DFT results

optB88-vdW//r2SCAN+rVV10 predicts that an inhibitor layer of tris(dimethylamino)(methyl)silane (bound by SiMe(NMe2)3 → SiC7H20N3* + ½ H2) on bare copper(111) (1.48 nm² supercell) (remark: r2SCAN+rVV10 missed its lab check on layers' densities and losses; the full layer is unfavourable at 200 °C and 100 Pa; this layer may not form) has a reaction energy per added molecule (from 1.3 to 2 per nm²) of -0.25 eV and a reaction energy per added molecule (from 2 to 2.7 per nm²) of 0.25 eV.
PBE0-D3(BJ)//ωB97X-D3(BJ) gives gaseous AlCl(NMe2) (name: chloro(dimethylamido)aluminium) (remark: not checked against measurements) a vertical ionization energy of 8.17 eV, an adiabatic ionization energy of 7.20 eV, a vertical electron affinity of 1.18 eV, an adiabatic electron affinity of 1.65 eV and an anion vertical detachment energy of 2.08 eV.
r2SCAN+rVV10 gives aniline adsorbed on F-covered TiN(111) with all sites of the next N plane occupied by F (0.93 nm² supercell) (remark: not checked against measurements) a molecular adsorption energy (negative if bound) of -0.57 eV.
transition-state theory on r2SCAN+rVV10 predicts that the reaction [C6H14Si]H* + RuO4 → [C6H14Si]ORuO2(OH)* at a full inhibitor layer of butyl(dimethylamino)dimethylsilane (bound by SiMe2(nBu)(NMe2) + H* → SiC6H15* + C2H7N; 0.7 per nm²) on methylated amorphous SiO2 (a model of SiOCH), with 2.8 Si-CH3 and 1.4 OH per nm² (1.45 nm² cell, gas at 10 Pa) (remark: not checked against measurements; one patch of a glass that a learned potential made; the slab may have a lower form; with estimated vibrations) has a log10 of the net rate per site in s⁻¹, ignoring competing reactions (150 °C) of -5.4, a log10 of the net rate per site in s⁻¹, ignoring competing reactions (250 °C) of -4.2 and a log10 of the net rate per site in s⁻¹, ignoring competing reactions (350 °C) of -3.6.
CCSD(T)//ωB97X-D3(BJ) gives the gas-phase ion-pair formation e⁻ + ZnCl(OEt) → Zn(OEt)⁺ + Cl⁻ + e⁻ (remark: not checked against measurements) a thermochemical threshold energy at 0 K of 9.12 eV.
LAK on r2SCAN geometries gives an O atom (bonded to 1 In and 2 Ga; 2.70 Å from the defect) at an O vacancy (charge +2; the missing O was bonded to 1 In and 2 Ga; nearest metals Ga at 2.3 Å, Ga at 2.4 Å, In at 2.4 Å, Ga at 3.1 Å and Ga at 3.1 Å) in a-InGaO (In:Ga = 2:1) (remark: such values missed their lab check; a learned potential made the glass; the structure isn't a minimum in HSE06; includes a lasting rearrangement of the glass) a quadrupole coupling C_Q of ¹⁷O of 4.14 MHz.
rev-vdW-DF2//r2SCAN+rVV10 gives (diisopropylamino)silane adsorbed on bare ruthenium(0001) (1.01 nm² supercell) (remark: this method missed its lab check on desorption; a lower, reacted state exists) a molecular adsorption energy (negative if bound) of -0.83 eV.
a collision-limit estimate on ωB97M-V//PBE0-D3(BJ) predicts that the gas-phase reaction AgCl(py) → AgCl + pyridine (py: pyridine) (remark: not checked against measurements) has a log10 of an upper bound on the high-pressure rate constant in s⁻¹ (200 °C) of 4.0, a log10 of an upper bound on the high-pressure rate constant in s⁻¹ (300 °C) of 6.4 and a log10 of an upper bound on the high-pressure rate constant in s⁻¹ (400 °C) of 8.0.
LC-ωPBE-D3(BJ)/SMD//B3LYP-D4 with no outer waters predicts that the aqueous conversion of [Mn(OH)3(H2O)3] (octahedral, quintet) to [Mn(OH)3(H2O)] (square planar, quintet) (water in the balanced reaction taken as liquid) (remark: not checked against measurements) has a standard Gibbs energy change at 25 °C of 4.1 kJ/mol.
transition-state theory on ωB97M-V//r2SCAN+rVV10 with a CCSD(T) cluster correction gives the reaction Si-H* + Si2Cl6 → Si-Si(SiCl3)Cl2* + HCl (ligand exchange on a hydrogen-ended surface; SiCl3 = trichlorosilyl) on Si(100)-(2×1), with one H on each dimer atom (1.18 nm² cell) (remark: not checked against measurements) a log10 of the rate of crossing the barrier in s⁻¹ (from the gas at 1 Torr, per free site, 100 °C) of -19.8, a log10 of the rate of crossing the barrier in s⁻¹ (from the gas at 1 Torr, per free site, 200 °C) of -15.5, a log10 of the rate of crossing the barrier in s⁻¹ (from the gas at 1 Torr, per free site, 300 °C) of -12.6, a log10 of the rate of crossing the barrier in s⁻¹ (from the gas at 1 Torr, per free site, 400 °C) of -10.5, a log10 of the rate constant of crossing the barrier in s⁻¹ (from the adsorbed state, 100 °C) of -15.0 and a log10 of the rate constant of crossing the barrier in s⁻¹ (from the adsorbed state, 200 °C) of -9.0.
B2GP-PLYP-D3(BJ)//ωB97X-D3(BJ) predicts that gaseous Ir(OAc) (name: (acetato)iridium) (remark: not checked against measurements; a ground state's spin is unsure) has an adiabatic ionization energy of 7.64 eV and a vertical electron affinity of 1.29 eV.
HSE06 on r2SCAN geometries gives an In atom (bonded to 4 O; to 5 O without the defect; 2.75 Å from the defect) at an O vacancy (charge +2; the missing O was bonded to 2 In, 1 Ga and 1 Zn; nearest metals Zn at 2.5 Å, In at 2.5 Å, Ga at 2.7 Å, In at 2.8 Å and Zn at 3.1 Å) in InGaZnO4 in the amorphous state (remark: such values missed their lab check, which had only other elements; a learned potential made the glass) a quadrupole coupling C_Q of ¹¹⁵In of -139 MHz.
r2SCAN-D4//PBE0-D3(BJ) predicts that the gas-phase reaction CH3CH2CH2CH2CH3 → CH3CH2CH2CH2 + CH3 (remark: not checked against measurements) has a reaction enthalpy at 298 K of 336.3 kJ/mol.
ωB97M-V/C-PCM//B3LYP-D4 predicts that the aqueous cleavage of the Si-N bond of Si(NH2)3-NHSiF3 (a cluster model of silicon nitride) by HF (3 further explicit waters, etchant at 1 mol/L, an alternative to the lowest path found, associative path) (remark: this method missed its lab check; ωB97M-V's Si-N barriers are far below those from measured etch rates) has a Gibbs energy barrier at 25 °C (largest rise from the reactants or any minimum reached first) of 87.9 kJ/mol.
optB88-vdW//rev-vdW-DF2 gives the reaction ZnCl* → Zn* + Cl* on Ir(111) (remark: the same calculation in rev-vdW-DF2 missed its lab check) an activation barrier from the adsorbed reactant of 0.50 eV.
r2SCAN meta-GGA gives an O atom (bonded to 2 Ga and 1 Zn; 2.53 Å from the defect) at an O vacancy (charge 0; the missing O was bonded to 2 Ga and 1 Zn; nearest metals Ga at 1.6 Å, Ga at 1.8 Å, Zn at 2.5 Å, Ga at 3.0 Å and Ga at 3.3 Å) in a-GaZnO (Ga:Zn = 5:1) (remark: not checked against measurements; a learned potential made the glass; with the core hole its sign may differ) an initial-state O 1s binding-energy shift (relative to its element's mean in the defect-free film) of 0.32 eV and an initial-state O 1s binding-energy shift (relative to the same atom without the defect) of 0.38 eV.
RPBE//rev-vdW-DF2 predicts that the elementary step CHNH2* + * → NH2* + CH* on W(110) has an activation barrier from the adsorbed reactant of 0.45 eV.
HSE06 + Boltzmann transport with a constant relaxation time gives As2Ni4Sc [P4_2/mnm] (r2SCAN-relaxed structure) (remark: the same calculation in r2SCAN missed its lab check on Hall coefficients for a constant mean free path; the mean Hall coefficient's sign depends on the scattering that is assumed; so anisotropic that a polycrystal's value can lie far from the mean) an ordinary weak-field Hall coefficient at 295 K (negative if electron-like) (field along a) of 0.327 ×10⁻¹⁰ m³/C, an ordinary weak-field Hall coefficient at 295 K (negative if electron-like) (field along c) of 3.84 ×10⁻¹⁰ m³/C and an ordinary weak-field Hall coefficient at 295 K (negative if electron-like) (averaged over directions) of 1.50 ×10⁻¹⁰ m³/C.
ωB97M-V/SMD//B3LYP-D4 with 12 explicit outer waters and a learned potential's vibrations gives the aqueous conversion of [AsO2(C2H3O2)(OH)]⁻ (tetrahedral, singlet, ligand bound by 1 carboxyl O) to [As(C2H3O2)(OH)5]⁻ (octahedral, singlet, ligand bound by 1 carboxyl O) (balanced by liquid water; ligand, in any protonation state: acetate) (remark: not checked against measurements; unsure by about 10 kJ/mol; a species may have a lower form) a standard Gibbs energy change at 25 °C of 27.0 kJ/mol.
ωB97M-V/SMD//B3LYP-D4 gives the intermediate in the aqueous cleavage of the Si-F bond of Si(SiH3)3-F (a cluster model of silicon after a halogen's etch) by water (helped by F⁻) (3 further explicit waters, etchant at 1 mol/L, associative path; at this point: adduct) a Si-F Wiberg bond order (bond to the leaving group) of 0.36, an intrinsic atomic orbital charge on the central Si of 0.59 e, an intrinsic atomic orbital charge on the leaving F of -0.69 e and a Si-O Wiberg bond order (new bond) of 0.44.
r2SCAN+rVV10 predicts that the reaction Si-Si + NH3 → Si-NH2 + H-Si of one molecule with one Si-Si bond in a-Si:H with 10 at.% H (H12Si108 model) (at one 2.33 Å bond picked as typical, with the attacked Si bonded to 4 Si, and the leaving Si to 4 Si at angles of 98°, 99° and 102° to the bond, with the molecule beside it, before it reacts) (remark: a learned potential made the glass) has a distance from the attacked Si to the leaving Si of 2.32 Å, a distance from the attacked Si to the molecule's N of 5.36 Å, a distance from the molecule's N to the transferred H of 1.02 Å and a distance from the leaving Si to the transferred H of 4.38 Å.
rev-vdW-DF2 gives the reaction CH3N(CH2)CH2CHN(CH2)CH3* → CH3NCH2CHN(CH2)CH3* + CH2* on Co/Si-terminated CoSi(100) a N-C distance in the transition state (breaking bond) of 2.00 Å, a magnitude of the transition state's imaginary frequency (rigid slab) of 397 cm-1, a net Bader charge on the adsorbate in the transition state of -1.33 e and a zero-point correction to the forward barrier of -0.12 eV.
ωB97M-V/SMD//B3LYP-D4 predicts that the aqueous-phase reaction in which HO2⁻ oxidizes the Ge-Ge bond of the germanium model cluster GeH(GeH3)2-GeH3 (3 extra explicit waters, c(etchant) = 1 mol/L, oxidation in one step) (remark: this method missed its lab check; the change with temperature is unreliable; ωB97M-V's barriers for Ge and SiGe are far above those from measured etch rates) has a Gibbs energy barrier at 80 °C (largest rise from the reactants or any minimum reached first) of 128.2 kJ/mol and a log10 of the Eyring rate per bond in s⁻¹ (80 °C, 1 mol/L of etchant) of -6.1.
r2SCAN ΔSCF on r2SCAN+rVV10 geometries gives an O atom (in C5MoO5; bonded to C, and to Ru of the surface; one of 2 alike) of reacted Mo(CO)6 (split into C5MoO5 (on Al and Ru) and CO (on Al and Ru)) on clean RuAl(110) (coverage = 1.00/nm2) (remark: its lab check passed, but had no case like this; other products may be lower) a core-level O 1s binding energy (from the Fermi level, calibrated to one measured line) of 530.76 eV.